Computed values

The Ta_Zr–V_O center in monoclinic zirconia (P21/c) was studied in hybrid DFT (HSE06), where its metastable (-1/-2) level's depth below the conduction band minimum equals 0.08 eV and its metastable (-2/-3) level's depth below the conduction band minimum equals 0.09 eV.